crystal & symmetry & system & theory & remark & interatomic distance for the most elongated Rh–Rh neighbor pair under 12.5% tensile strain [angstrom] & interatomic distance for the most elongated Rh–Rh neighbor pair under 15% tensile strain [angstrom] & interatomic distance for the most elongated Rh–Rh neighbor pair under 17.5% tensile strain [angstrom] & interatomic distance for the most elongated Rh–Rh neighbor pair under 20% tensile strain [angstrom] & interatomic distance for the most elongated Rh–Rh neighbor pair under 22.5% tensile strain [angstrom] & interatomic distance for the most elongated Rh–Rh neighbor pair under 25% tensile strain [angstrom] \\
\hline
cubic rhodium & Fm-3m & relaxed [100] tensile loading at a fixed hydrostatic pressure of 8 GPa, with the pressurized crystal as the stress and strain reference & r2SCAN meta-GGA & run without spin, though a magnetic state lies lower at the highest stress; past the first instability in r2SCAN & 2.796 & 2.825 & 2.854 & 2.884 & 2.916 & 2.948 \\